Computed values

formula; symmetry; system; functional; remark; result; expt.
MoSi2; I4/mmm; Re migration by the vacancy mechanism, on Mo's site, paired with a vacancy of Mo; optB86b-vdW on r²SCAN geometries; "not checked against measurements; a structure wasn't relaxed in its final electronic state; an upper bound; activation energies built on it missed their lab check"; "activation energy for migration within the (001) plane 6.04 eV; upper bound on the barrier to 3D long-range migration, Em 8.65 eV; peak energy of the highest impurity–vacancy exchange step, measured from the most strongly bound impurity–vacancy pair 6.04 eV"; -
wurtzite ZnO; P63mc; P on O's site, net spin 0 μB at charge +3 and 1 μB at charge +2, in a metastable form at charge +3; DD-r²SCAN; "the same atoms are lower as another defect; a lower electronic state was found; it has rearranged away from the named sites; one charge is never the lowest (negative U); one vibration describes it poorly; from an extrapolated curve; such barriers missed their lab check, and real ones can be far lower"; "classical electron trapping barrier from configuration-coordinate potential energy curves, defect charge +3 before capture 0.42 eV; Marcus barrier for conduction-band electron capture by the +3 charge state 0.15 eV; activation barrier for capture of a hole at charge +2, Marcus model 0.00 eV"; -
monoclinic (P21/c) Hf0.5Zr0.5O2 with La on 12.5% of the cation sites and Mo on 6.25% of the cation sites; -; stress-free, one quasi-random Hf13Zr13La4Mo2O64 cell; HSE06 on r²SCAN+rVV10 geometries; "not checked against measurements; the monoclinic phase is strongly distorted"; "HOMO offset relative to the polar orthorhombic Pca2_1 phase, with levels aligned at the anions -0.05 eV; lowest unoccupied level relative to that of the polar Pca21 phase, aligned at the anions 0.03 eV"; -
MgCp2 adsorbed on bare Al(111); -; coverage 0.91 per nm², intact; r²SCAN+rVV10; -; "d_min(C_ads···Al_surf), nonbonded 3.34 Å; largest adsorption-induced change in Mg-C bond length 0.016 Å"; -
AlN in the NaCl (B1) structure containing 4.17% boron and 4.17% gadolinium on the metal sites; -; 0 GPa, Al44B2Gd2N48 quasirandom supercell, single configuration; DFT (LDA); "the same calculation in HSE06 missed its lab check; 4f levels left out"; theoretical electronic band gap (counting any defect levels) 3.2 eV; -
orthorhombic Sb2Se3; Pnma; interstitial Ta; DD-RSH-CAM; this charge state isn't settled; "nearest-neighbour Ta–Se distance, charge state +5 2.39 Å; nearest-neighbour Ta–Se distance, charge state -1 2.36 Å"; -
alpha-quartz SiO2; -; P-Sn pair (P_Si–Sn_Si), N↑ − N↓ equivalent to 1 μB at q = 0 and 0 μB at q = -1, higher-lying local minimum at q = 0; DFT-r2SCAN; "one vibration describes it poorly; such values missed their lab check"; "Huang–Rhys factor on the q = 0 potential energy surface, starting from the q = -1 structure 51; effective vibrational energy ħΩ of the charge 0 state along the 0/-1 configuration coordinate 25 meV; Huang–Rhys factor on the q = -1 potential energy surface, starting from the q = 0 structure 60; effective vibrational energy ħΩ of the charge -1 state along the 0/-1 configuration coordinate 24 meV; emission bandwidth at 0 K for electron capture by a center of charge 0 0.53 eV; luminescence band width at 0 K for capture of a hole by the defect with charge -1 0.52 eV"; -
Ni2Si; Pnma; helium trapped by the nickel vacancy, energetically preferred site on the Ni sublattice; DFT-r2SCAN; "not checked against measurements; includes the vacancy's move to another kind of site"; "log10 of the vacancy concentration per host atom required to trap 50% of the He at 100 °C -40.5; log10 of the vacancy concentration per host atom required to trap 50% of the He at 400 °C -22.7; log10 of the vacancy concentration per host atom required to trap 50% of the He at 800 °C -14.5"; -
rutile TiO2; P42/mnm; Ga on Ti's site next to a vacancy of O, charge +2, spin 1/2, about C1 symmetry, nucleus: Ga with 5 O at 1.84 to 2.02 Å, part of the defect, 2.02 Å from the atom with the most spin; PBEsol on HSE06 geometries; -; "⁶⁹Ga quadrupolar coupling constant CQ 23.4 MHz; N↑ − N↓ in the atom's Voronoi cell -0.007 electrons"; -
Pb (100); Fm-3m; slab t = 17.5 Å, (1×1) relaxed, layer spacing at cut d = 2.50 Å; DFT-r2SCAN; -; vacuum work function 3.9 eV; work function 4.01 eV ((100) face)
gas-phase dissociative ionization e⁻ + GaCl2(hmds) → GaCl(hmds) + Cl⁺ + 2 e⁻; -; hmds: bis(trimethylsilyl)amido; ωB97M-V//ωB97X-D3(BJ); not checked against measurements; thermochemical threshold Eth(0 K) 17.30 eV; -
bixbyite In2O3; Ia-3; Ga on In's site next to Ga on In's site, charge +1, spin 1/2, on the In site with 6 O at a mean 2.18 Å and the In site with 6 O at a mean 2.19 Å, about C1 symmetry, nucleus: In with 6 O at 2.13 to 2.21 Å, 2.19 Å from the atom with the most spin; DFT-HSE06; the isotropic part lacks core polarization; "smallest-magnitude principal value of the ¹¹⁵In hyperfine tensor -110 MHz; ¹¹⁵In A-tensor principal component (middle in magnitude) -112 MHz; principal ¹¹⁵In hyperfine coupling constant of largest magnitude -120 MHz"; -
glassy InGaZnO4; -; "O atom (neighbours Ga at 1.84 Å (which has 4 O), Ga at 1.87 Å (3 O), Zn at 1.94 Å (5 O); 3.18 Å from the defect) at an O vacancy holding one H (charge 0; as H on metal; the missing O was bonded to 1 Ga and 3 Zn; nearest metals Zn at 1.7 Å, Zn at 1.9 Å, Ga at 2.1 Å, Zn at 2.2 Å and In at 3.4 Å)"; HSE06 on r²SCAN geometries; "not checked against measurements; a learned potential made the glass; it may ionize in a larger cell; this form is never the stable one in HSE06"; "one-third of the trace of the ¹⁷O hyperfine tensor -40.2 MHz; ¹⁷O hyperfine coupling Axx (smallest-magnitude principal value) -27.7 MHz; ¹⁷O HFC tensor principal value of intermediate magnitude -28.2 MHz; principal ¹⁷O hyperfine coupling constant of largest magnitude -64.7 MHz"; -
diamond cubic Si; -; Sn-Cr pair (Sn_Si–Cr_i), charge +1, spin 5/2, about C2v symmetry, nucleus: Si with 4 Si at 2.32 to 2.36 Å, 4.83 Å from the atom with the most spin, mean of 2 alike; DFT-HSE06; -; "N↑ − N↓ in the atom's Voronoi cell 0.011 electrons; site-projected net spin of s character (PAW sphere) 0.002 electrons; Nd↑ − Nd↓ in the atom's PAW sphere 0.002 electrons"; -
sphalerite-type CdTe; -; Sb-on-Cd substitution (Sb_Cd), total magnetization (μB): 1 for q = +2, 0 for q = +1; DFT-HSE06; such energies were too low in their lab check; "vertical PL energy, conduction band electron captured by the defect at q = +2 1.20 eV; E_abs for hole photoemission to the valence band from q = +2 (vertical) 0.31 eV"; -
bare GaN(10-10) surface; -; ordered monolayer of the alcohol C4H10O (R-OH → RO* + H*, R = butyl, H* on a surface anion), surface density 4.06 molecules per nm², 2 in each cell; r²SCAN+rVV10 on rev-vdW-DF2 geometries; "this kind of calculation missed its lab check; such changes were mostly too negative"; Φ_coated − Φ_uncoated (step in E_vac at zero band bending) -0.29 eV; -
bare AlN(10-10) surface; -; "surface N atom (bonded to 3 Al, and to C of the adsorbate; level with the adsorbate-free surface's top heavy atom) beside intact adsorbed Ru(EtCp)2, θ = 0.59 nm⁻²"; r²SCAN ΔSCF on r²SCAN+rVV10 geometries; "its lab check passed, but had no case like this; partly dissociated, with a bond stretched by over 18%"; "EB(N 1s) (adsorbate-free surface E_vac = 0, calibrated to one experimental line) 401.89 eV; N 1s chemical shift referenced to the substrate's own N 1s line 0.78 eV; initial-state contribution to the N 1s core-level shift relative to the substrate peak 0.51 eV; final-state term of ΔEB(N 1s) relative to the substrate peak 0.27 eV"; -
t-Hf0.5Zr0.5O2 (001) slab in vacuum (P42/nmc, 8 cation layers); -; indexed with a = 3.6 Å, b = 3.6 Å, c = 5.2 Å, Hf and Zr on alternating planes, each surface with 2 × (2 F in place of one O) per 26 Å²; r²SCAN+rVV10; "not checked against measurements; it may have no barrier to the lower form; only metastable"; "layer-averaged cation Bader charge (cation layer 7, numbered from the side with the higher vacuum level) 2.69 e; layer-averaged cation Bader charge (cation layer 8, numbered from the side with the higher vacuum level) 2.71 e"; -
cubic Y2O3; Ia-3; F on O's site next to Si on Y's site, charge 0, C1 symmetry, local vibrational mode: the 2nd highest of 3; DFT-r2SCAN; its lab check passed, but had no case like this; "harm. freq. 755 cm^-1; harmonic vibrational frequency with silicon-30 substituted for the defect's silicon-28 atom 745 cm^-1"; -
orthorhombic Hf0.5Zr0.5O2 between TiN(111) electrodes with 5.6 more O per nm²; -; "O atom (bonded to 2 Hf at 2.11 to 2.33 Å, 1 Zr at 2.21 Å and 1 La at 2.36 Å; bonded to the added La; 4.1 Å into the orthorhombic Hf0.5Zr0.5O2 from the electrode's outer plane that the polarization points away from) at La on Zr's site (2.9 Å into the orthorhombic Hf0.5Zr0.5O2 from the electrode's outer plane that the polarization points away from) in a stack"; LAK ΔSCF on r²SCAN geometries; "atoms' shifts narrowly missed their lab check; one small model of the interface; the oxide has a head-to-head domain wall"; change in the same atom's O 1s binding energy on introducing the defect -0.36 eV; -
zincblende BAs; -; Ag interstitial defect (Ag_i); DFT-r2SCAN; -; silver Bader net charge at a total defect charge of +1 0.21 e; -
a-In–Ga–Zn–O with cation ratio In:Ga:Zn = 2:1:2; -; Zn atom (bonded to 4 O at 1.91 to 2.01 Å), non-defective cell, melt-quench realization 6; LAK on r²SCAN geometries; "such values missed their lab check; a learned potential made the glass"; C_Q (e²qQ/h) of ⁶⁷Zn 22.9 MHz; -
Ag; Fm-3m; Ni diffusion by exchange with a vacancy, substitutional on the Ag site, paired with V_Ag; RPBE on r²SCAN geometries; -; μ(Ni) at the transition state 0.53 μ_B; -
1 ML H(fcc)/Ru(0001); -; F atom (bonded to C) of intact adsorbed CF, θ = 0.99 nm⁻²; r²SCAN+rVV10; "at best metastable, as a reacted form is lower; a bond of the surface opens"; "F–C bond length 1.32 Å; z − z(top heavy atom of the adsorbate-free surface) 2.7 Å"; -